Simulation summary

At the PBEsol level, TaV2C2 (Immm, No. 71) (remark: without LO-TO splitting) shows an ω_max(Γ) of 727 cm⁻¹.

According to r2SCAN, Cs5AgCl4 (I4/mmm) (+1.6% uniaxial strain along [001], other dimensions held) (remark: without LO-TO splitting) has an ω_max(Γ) of 127 cm⁻¹.

At the WC level, Rb2AuBr (P4/mmm) (remark: without LO-TO splitting) shows an ω_max(Γ) of 98 cm⁻¹.

At the LDA level, ordered Cs0.5Na0.5S (Imm2, No. 44) (remark: without LO-TO splitting) shows an ω_max(Γ) of 477 cm⁻¹.

At the r2SCAN level, Ta8Ir (I4/mmm, No. 139) (using the V8Ir cell parameters) (remark: without LO-TO splitting) shows an ω_max(Γ) of 270 cm⁻¹.

At the optB88-vdW level, Pt2AuAl (P4/mmm, No. 123) (remark: without LO-TO splitting) shows an ω_max(Γ) of 205 cm⁻¹.

According to HSE06, NbCo5 (P-62m, No. 189) (remark: doubtful: the cell isn't fully relaxed; without LO-TO splitting) has an ω_max(Γ) of 360 cm⁻¹.

At the MACE-MPA-0 (machine-learned potential) level, InGa2N2As (Imm2, No. 44) ((001) in-plane biaxial strain of +1.5%, no out-of-plane cell relaxation) (remark: doubtful: it relaxed to a cell whose proportions differ from the given one's by over 8%; without LO-TO splitting) shows an ω_max(Γ) of 435 cm⁻¹.

According to r2SCAN, cesium bisulfide (CsHS) (P21/m, No. 11) (using the RbHS cell parameters) (remark: without LO-TO splitting) has an ω_max(Γ) of 2676 cm⁻¹.

According to MACE-MPA-0 (machine-learned potential), AgCuHgSnS4 (I-4) (+1.5% biaxial strain in the (100) plane) (remark: without LO-TO splitting) has an ω_max(Γ) of 301 cm⁻¹.

At the HSE06 level, Ba2Sb (Fm-3m) (remark: without LO-TO splitting) shows an ω_max(Γ) of 106 cm⁻¹.

According to LDA, Tl2LiYI6 (Fm-3m, No. 225) (remark: without LO-TO splitting) has an ω_max(Γ) of 268 cm⁻¹.

At the HSE06 level, ZnTlAlSe3Te (P1) (remark: without LO-TO splitting) shows an ω_max(Γ) of 353 cm⁻¹.

At the HSE06 level, Rb2SnZn2Te4 (C2/m, No. 12) (remark: without LO-TO splitting) shows an ω_max(Γ) of 195 cm⁻¹.

At the SevenNet-0 (machine-learned potential) level, ordered PbS0.25Se0.5Te0.25 (Cmmm, No. 65) (remark: without LO-TO splitting) shows an ω_max(Γ) of 149 cm⁻¹.

According to SevenNet-0 (machine-learned potential), ScIn2N3 (P-3m1, No. 164) (remark: without LO-TO splitting) has an ω_max(Γ) of 477 cm⁻¹.

At the HSE06 level, BaYZn4 (Immm) (on the lattice of CaYZn4) (remark: without LO-TO splitting) shows an ω_max(Γ) of 190 cm⁻¹.

According to r²SCAN+D3(BJ), TiSnTaSe6 (P3m1, No. 156) (remark: without LO-TO splitting) has an ω_max(Γ) of 301 cm⁻¹.

At the PBEsol level, TaPt (P4/nmm, No. 129) (biaxial ε_∥ = +3%, (100) plane) (remark: without LO-TO splitting) shows an ω_max(Γ) of 178 cm⁻¹.

According to r2SCAN, TiTaMnNi (F-43m) (+1% biaxial strain in the (001) plane, other dimensions held) (remark: without LO-TO splitting) has an ω_max(Γ) of 259 cm⁻¹.

At the PBEsol level, TiSi3C4 (P3m1, No. 156) (remark: without LO-TO splitting) shows an ω_max(Γ) of 853 cm⁻¹.

According to PBEsol, Ta6As5P (P-62m, No. 189) (remark: without LO-TO splitting) has an ω_max(Γ) of 360 cm⁻¹.

According to r2SCAN, Y6MoO12 (R-3, No. 148) (+3% [11-20] uniaxial strain) (remark: without LO-TO splitting) has an ω_max(Γ) of 762 cm⁻¹.

At the vdW-DF level, zincblende cobalt mononitride (under 9 GPa pressure) (remark: without LO-TO splitting) shows an ω_max(Γ) of 609 cm⁻¹.